{"compound": "TaMoSe4", "space_group": "#187", "method": "rev-vdW-DF2", "electronic DOS in a window of about ±0.2 eV centered on the Fermi energy [states/eV per atom]": 0.431}
{"compound": "CoCuSi4", "space_group": "#166", "system": "+3% biaxial strain parallel to (0001)", "method": "DFT (PBEsol)", "electronic DOS in a window of about ±0.2 eV centered on the Fermi energy [states/eV per atom]": 0.288, "E_strain [meV atom⁻¹]": 18.68, "average in-plane normal stress (+ tensile, − compressive) [GPa]": 7.327}